First-principles data

Q: What does rev-vdW-DF2 give for the band of the Si-O stretch of OH bonded to Hf and Si (one mode per cell) at the reacting site after the step O-HfBr3* + H → O-HfBr2* + HBr (earlier: HfBr4 binds at O-H and loses Br as HBr) on (101) surface of α-cristobalite SiO₂ with 4.9 Q³ silanols/nm² (cell covering 1.6 square nanometres) (remark: such values missed their lab check in r2SCAN+rVV10; the product may have lower forms; less sure, as it couples to atoms that were held)?
A: The harm. freq. is 776 cm⁻¹.

Task: estimate the rev-vdW-DF2 result for the band of the rock of CH3 bonded to Si (the 3rd highest in wavenumber of 4 such; one mode per cell) at the reacting site after the step N-H* + SiMe3(NMe2) → N-SiMe3* + HNMe2 on a-Si₃N₄ surface model with NH₂ and NH terminations (areal densities of 4.3 and 4.3 nm⁻², respectively) (cell covering 1.2 square nanometres) (remark: such values missed their lab check in r2SCAN+rVV10; one small patch, and a learned potential made the glass; the product may have lower forms).
Answer: harm. freq. 741 cm⁻¹

Task: estimate the r²SCAN+rVV10 result for the band of the symmetric C-H stretch of CH2 bonded to C and Si (one mode per cell) at the reacting site after the step O-H* + Si(nPr)Cl3 → O-Si(nPr)Cl2* + HCl on hydroxylated monoclinic HfO2(-111), with 2.3 terminal OH and 2.3 bridging OH per nm² (1.3 nm² cell) (remark: such values missed their lab check in r2SCAN+rVV10; the product may have lower forms).
Answer: harm. freq. 2997 cm⁻¹, anharmonic vibrational frequency in the Morse approximation 2866 cm⁻¹ and harmonic freq. (deuterated, H → D) 2178 cm⁻¹

Q: What does rev-vdW-DF2 give for the band of the antisymmetric C-H stretch of CH3 bonded to Pt (6 modes per cell) at the reacting site after the step Pt(MeCp)Me3 → C9H15Pt* + H* (Pt(MeCp)Me3 dissociates at a C-H bond of the ring's methyl) on bare ruthenium (0001) substrate (cell covering 1.0 square nanometres) (remark: such values missed their lab check in r2SCAN+rVV10; the product may have lower forms)?
A: The intensity-weighted ⟨ν̃_harm⟩ is 3039 cm⁻¹.

Q: What does r²SCAN+rVV10 give for the band of the rock of CH3 bonded to Si (the highest in wavenumber of 3 such; 2 modes per cell) at the reacting site before the step O-H* + O-SiMe2(NMe2)* → (O)2SiMe2* + HNMe2 (earlier: SiMe2(NMe2)2 binds at O-H and loses NMe2 as HNMe2) on a-InGaZnO₄ with 6.9 surface OH sites per nm² (cell covering 1.2 square nanometres) (remark: such values missed their lab check in r2SCAN+rVV10; one small patch, and a learned potential made the glass)?
A: The intensity-weighted ⟨ν̃_harm⟩ is 844 cm⁻¹ and the harmonic freq. (deuterated, H → D) is 704 cm⁻¹.

Task: estimate the DFT (PBEsol) result for the band of the C-H stretch of CH bonded to two C and two Mo (4 modes per cell) at the reacting site before the step C5H5* → C5H4* + H* (earlier: Cp is adsorbed alone) on bare Mo(110) (1.1 nm² cell) (remark: such values missed their lab check in r2SCAN+rVV10).
Answer: intensity-weighted ⟨ν̃_harm⟩ 3047 cm⁻¹

Q: What does rev-vdW-DF2 give for the band of the symmetric Si-C stretch of CH3 bonded to Si (one mode per cell) at the reacting site after the step SiMe2(NMe2)2 → SiMe2(NMe2)* + NMe2* on bare α-Al2O3(0001) (1.4 nm² cell) (remark: such values missed their lab check in r2SCAN+rVV10; other bonds also changed, which the equation doesn't show; the product may have lower forms)?
A: The harm. freq. is 687 cm⁻¹.

Q: What does HSE06 at r²SCAN's lattice give for S_{N} in wurtzite gallium nitride (charge +1, C3v symmetry, local vibrational mode: the highest of 2, in a phonon gap) (remark: its lab check passed, but had no case like this)?
A: The harm. freq. is 402 cm⁻¹.

Q: What does rev-vdW-DF2 give for the band of the Si-H stretch of SiH bonded to three Si (6 modes per cell) at the reacting site before the step Si-H* + Ru(EtCp)(dmpd) → Si-Ru(EtCp)* + Hdmpd (dmpd = 2,4-dimethylpentadienyl) on (2×1)-reconstructed Si(100) surface with each dimer atom capped by a single H (cell covering 1.2 square nanometres)?
A: The intensity-weighted ⟨ν̃_harm⟩ is 2083 cm⁻¹.

Q: What does r2SCAN meta-GGA give for the Hf_{La}-N_{O} complex in hexagonal lanthanum oxide [P3̄m1] (charge 0, at a 4-fold site of O, C3v symmetry, local vibrational mode: the highest of 3, mainly a stretch of Hf-N) (remark: its lab check passed, but had no case like this)?
A: The harm. freq. is 754 cm⁻¹ and the harmonic vibrational frequency with the defect's ¹⁴N replaced by ¹⁵N is 737 cm⁻¹.

Task: estimate the r2SCAN meta-GGA result for the N_{P}-O_{P} complex in zincblende indium phosphide [F4̄3m] (charge +1, Cs symmetry, local vibrational mode: the 3rd highest of 6, shared by the defect's N and O) (remark: the structure may be metastable in r2SCAN).
Answer: harm. freq. 399 cm⁻¹, harmonic wavenumber for a supercell of 64 lattice sites with single-k-point sampling 397 cm⁻¹, harmonic vibrational frequency with the defect's ¹⁴N replaced by ¹⁵N 394 cm⁻¹ and harmonic wavenumber after ¹⁶O → ¹⁸O isotopic substitution of the defect's oxygen 396 cm⁻¹

Q: What does r²SCAN+rVV10 give for the band of the symmetric N-C stretch of CH3 bonded to N (one mode per cell) at the reacting site after the step SiMe3(NMe2) → SiMe3* + NMe2* on bare gold (111) substrate (cell covering 1.2 square nanometres) (remark: such values missed their lab check in r2SCAN+rVV10; the real surface's full reconstruction is left out; the product may have lower forms)?
A: The harm. freq. is 914 cm⁻¹ and the harmonic freq. (deuterated, H → D) is 803 cm⁻¹.

Task: estimate the rev-vdW-DF2 result for the band of the Ir-C stretch of CH2 bonded to C and Ir (mixed with the skeletal bend at CH bonded to two C, Ir and Pt; skeletal bend at C bonded to three C and Pt; one mode per cell) at the reacting site after the step Pt(MeCp)Me3 → C9H15Pt* + H* (Pt(MeCp)Me3 dissociates at a C-H bond of the ring's methyl) on bare iridium (111) substrate (cell covering 1.0 square nanometres) (remark: such values missed their lab check in r2SCAN+rVV10; the product may have lower forms).
Answer: harm. freq. 460 cm⁻¹

Task: estimate the HSE06 at r²SCAN's lattice result for the Y_{Zr}-Hᵢ complex in zirconium silicate [I4₁/amd] (charge 0, C1 symmetry, local vibrational mode: the 2nd highest of 4, a bend or wag of H across its bond to O) (remark: the structure may be metastable in r2SCAN).
Answer: harm. freq. 1259 cm⁻¹

Q: What does RPBE at r²SCAN's lattice give for the V_{As}-Hᵢ complex in CuAu-I ordered In₀.₅Ga₀.₅As (In and Ga in alternate (001) planes (the real alloy is mostly random), charge +2, C2v symmetry, local vibrational mode: the 2nd highest of 3, a bend or wag of H across its bonds to In and In) (remark: the structure may be metastable in r2SCAN)?
A: The harmonic wavenumber for a supercell of 64 lattice sites with single-k-point sampling is 682 cm⁻¹.